Computed values

Within RPBE//rev-vdW-DF2, CH3CH(CH3)OH* → CH3CH(CH3)O* + H* on Mo(110) precovered with 1.7 C6H6/nm² (1.75 nm² cell) (remark: any barrier to entering the layer is left out) is found to have an energy of the transition state relative to the gas-phase reactant of 0.56 eV.
Within r²SCAN+rVV10//rev-vdW-DF2, O loss from WOF4* to give WF4* and O* on the Si-terminated (112) facet of tetragonal-phase WSi2 already carrying 18.5 W adatoms per nm² (1.24 nm² cell) (remark: the same calculation in rev-vdW-DF2 missed its lab check on clean surfaces' barriers; the barrier may be too high, as the path starts above the reactants' lowest state; the surface itself rearranges; the layer is metastable; further bonds break past the saddle) is found to have an energy of the transition state relative to the gas-phase reactant of -5.30 eV.